a-SiO$_2$ (4.1 Si-CH$_3$/nm²), surface C atom (bonded to 3 H; 1.0 Å below the adsorbate-free surface's top heavy atom) beside reacted atomic F (bonded to the surface, from which CH3 came loose), coverage = 0.69/nm2
functional: r2SCAN+rVV10
remark: one small patch, and a learned potential made the glass; other products may be lower
C–H bond length: 1.08 Å